Q: What does PBEsol give for MgZn2Al2 (space group I4/mmm)?
A: The density of electronic states g(E) within roughly 0.2 eV on either side of the Fermi level is 0.278 states/eV per atom.

Task: estimate the HSE12s result for tungsten incorporated on the scandium sublattice (WSc) in NiAs-type ScTe (space group P63/mmc, no. 194) (doped with 25% tungsten).
Answer: density of electronic states g(E) within roughly 0.4 eV on either side of the Fermi level 0.533 states/eV per atom

Q: What does r2SCAN give for CuHoAs2 (space group P4/nmm, no. 129)?
A: The density of electronic states g(E) within roughly 0.2 eV on either side of the Fermi level is 0.301 states/eV per atom, the spin polarization P close to the Fermi level is -25.35 % and the maximum atom-resolved spin moment is 3.832 μB.

Task: estimate the SOGGA result for InHgPd2Sc4 (space group C2/m, no. 12).
Answer: density of electronic states g(E) within roughly 0.4 eV on either side of the Fermi level 0.844 states/eV per atom